First-principles data

Task: estimate the GGA-PBEsol result for C4V2WZr (space group C2/m).
Answer: enthalpy of formation -0.44 eV atom⁻¹